{"compound": "TiWAl6", "space_group": "Cmmm, No. 65", "system": "neutral V_{Al} defect (site 3 of 3), 32-atom simulation cell", "method": "r2SCAN", "DOS near EF (about ±0.4 eV) [states/eV per atom]": 0.340}
{"compound": "NbV3O8", "space_group": "C2/m, No. 12", "system": "Ta_{Nb} defect, on 1 of 4 sublattice sites", "method": "PBEsol", "DOS near EF (about ±0.4 eV) [states/eV per atom]": 0.514, "degree of spin polarisation around EF [%]": 84.72, "total magnetization of the cell [μ_B]": 15.99, "largest local spin magnetic moment μ_spin [μ_B]": 1.048}
{"compound": "InGaSe2", "space_group": "P4/mmm, No. 123", "system": "I_{Se} defect (next to 2 Ga and 4 In), on 1 of 16 sublattice sites", "method": "r2SCAN", "DOS near EF (about ±0.4 eV) [states/eV per atom]": 0.393}
{"compound": "Ag", "method": "LDA", "DOS near EF (about ±0.4 eV) [states/eV per atom]": 0.290, "direction-averaged Drude plasma frequency [eV]": 9.482, "mean ρ0 × λ over crystal directions [10⁻¹⁶ Ω m²]": 8.147, "experimental value": "plasma energy 9.1 eV (300 K, infrared Drude fit)"}
{"compound": "ZrMoS4", "space_group": "Pmma, No. 51", "method": "PBE+D3(BJ)", "DOS near EF (about ±0.4 eV) [states/eV per atom]": 0.554}
{"compound": "HfTi2N3", "space_group": "Immm, No. 71", "method": "PBEsol", "DOS near EF (about ±0.4 eV) [states/eV per atom]": 0.414}
{"compound": "Pt2CuAl6", "space_group": "P-3m1, No. 164", "system": "neutral V_{Cu} defect, 36-atom simulation cell", "method": "PBEsol", "remark": "doubtful", "DOS near EF (about ±0.4 eV) [states/eV per atom]": 0.335}
{"compound": "A15 V3Al", "system": "Pb_{Al} defect, on 1 of 8 sublattice sites", "method": "r2SCAN+rVV10", "remark": "doubtful", "DOS near EF (about ±0.4 eV) [states/eV per atom]": 1.173, "degree of spin polarisation around EF [%]": -18.84}
{"compound": "RhNiAs", "space_group": "P4/nmm, No. 129", "system": "neutral Rh_{Ni} defect, 24-atom simulation cell", "method": "LAK", "remark": "doubtful", "DOS near EF (about ±0.4 eV) [states/eV per atom]": 0.261}
{"compound": "Mo3VS8", "space_group": "P-6m2", "system": "Br substituting for S (site 2 of 4), 12.5% Br", "method": "LDA", "remark": "doubtful", "DOS near EF (about ±0.4 eV) [states/eV per atom]": 0.103}
{"compound": "fluorite-type CoSi2", "method": "PBE", "DOS near EF (about ±0.4 eV) [states/eV per atom]": 0.364}
{"compound": "Ta2PdS6", "space_group": "C2/m, No. 12", "system": "neutral Pd_{Ta} defect, 27-atom simulation cell", "method": "rev-vdW-DF2", "DOS near EF (about ±0.4 eV) [states/eV per atom]": 0.203}
{"compound": "Pt2S2SeTe", "space_group": "P3m1", "method": "LDA", "DOS near EF (about ±0.4 eV) [states/eV per atom]": 0.273}
{"compound": "KCu4S3", "space_group": "P4/mmm", "system": "neutral H interstitial, 32-atom cell", "method": "LAK", "DOS near EF (about ±0.4 eV) [states/eV per atom]": 0.410}
{"compound": "HfZrC2", "space_group": "R-3m, No. 166", "system": "(0001) biaxial strain ε = +1% (a {111} plane of the underlying cubic structure)", "method": "PBE", "DOS near EF (about ±0.4 eV) [states/eV per atom]": 0.157}
{"compound": "Li8Na4HgPb3", "space_group": "Pm-3m, No. 221", "method": "r2SCAN", "DOS near EF (about ±0.4 eV) [states/eV per atom]": 0.337}
{"compound": "A15 Nb3Ge", "space_group": "Pm-3n", "method": "AM05", "DOS near EF (about ±0.4 eV) [states/eV per atom]": 1.133}
{"compound": "SrAlGe", "space_group": "P-6m2, No. 187", "system": "neutral V_{Sr} defect, 24-atom simulation cell", "method": "PBEsol", "DOS near EF (about ±0.4 eV) [states/eV per atom]": 0.269}
{"compound": "Ta4C3Si", "space_group": "P63/mmc, No. 194", "method": "LDA", "DOS near EF (about ±0.4 eV) [states/eV per atom]": 0.360}
{"compound": "CuO", "space_group": "P42/mmc, No. 131", "system": "N_{O} defect, 12.5% N-doped", "method": "AM05", "DOS near EF (about ±0.4 eV) [states/eV per atom]": 0.498}
{"compound": "SnSi5C4Ge2", "space_group": "P3m1, No. 156", "method": "LDA", "DOS near EF (about ±0.4 eV) [states/eV per atom]": 0.162}
{"compound": "NbWSe2Te2", "space_group": "P3m1, No. 156", "system": "neutral V_{Se} defect (next to 3 Nb), 24-atom simulation cell", "method": "r2SCAN+rVV10", "DOS near EF (about ±0.4 eV) [states/eV per atom]": 0.251}
{"compound": "Ti2GeSi3", "space_group": "C2221", "system": "Al substituting for Ge, 1 in 4", "method": "PBEsol", "DOS near EF (about ±0.4 eV) [states/eV per atom]": 0.394}
{"compound": "antifluorite Mg2Sn", "space_group": "Fm-3m", "system": "neutral Mg vacancy, 24-atom cell", "method": "LDA", "remark": "doubtful", "DOS near EF (about ±0.4 eV) [states/eV per atom]": 0.245}
{"compound": "LaIr3B2", "space_group": "P6/mmm, No. 191", "system": "neutral V_{La} defect, 36-atom simulation cell", "method": "PBEsol", "DOS near EF (about ±0.4 eV) [states/eV per atom]": 0.371}
{"compound": "B9GeAl2Sb12", "space_group": "Cm, No. 8", "system": "large pair separation", "method": "r2SCAN", "DOS near EF (about ±0.4 eV) [states/eV per atom]": 0.154}
{"compound": "BaSrHfTaO6", "space_group": "F-43m, No. 216", "system": "Sn_{Ta} defect, on 1 of 4 sublattice sites", "method": "PBE", "DOS near EF (about ±0.4 eV) [states/eV per atom]": 0.182}
{"compound": "CoAuSi4", "space_group": "C2/m", "system": "neutral Si-on-Au antisite, under -0.8% of biaxial strain in the (10-10) plane (on the ordered crystal's own axes), 24-atom cell", "method": "PBEsol", "DOS near EF (about ±0.4 eV) [states/eV per atom]": 0.331}
{"compound": "HfZrTiN3", "space_group": "P3m1", "system": "neutral Ti vacancy, 24-atom cell", "method": "PW91", "DOS near EF (about ±0.4 eV) [states/eV per atom]": 0.296}
{"compound": "Bi2RuFeO6", "space_group": "R3, No. 146", "method": "PBEsol", "DOS near EF (about ±0.4 eV) [states/eV per atom]": 0.694, "degree of spin polarisation around EF [%]": -3.70, "largest local spin magnetic moment μ_spin [μ_B]": 3.598}
{"compound": "TaIrCo2", "space_group": "P4/mmm, No. 123", "method": "PBEsol", "DOS near EF (about ±0.4 eV) [states/eV per atom]": 0.923}
{"compound": "Pt4GeSi", "space_group": "C2/m, No. 12", "system": "neutral Pt_{Ge} defect, 24-atom simulation cell", "method": "PBEsol", "DOS near EF (about ±0.4 eV) [states/eV per atom]": 0.402}